Calculated properties

Crystal	Symmetry	Theory	Highest long-lived on-site d-electron moment in the paramagnetic (PM) phase [Bohr magnetons]	Maximum short-time (τ = 0) d-shell moment [Bohr magnetons]	Quasiparticle mass enhancement 1/Z
ZrV2WC2	Pmma	PBEsol+DMFT	0.173	1.848	1.205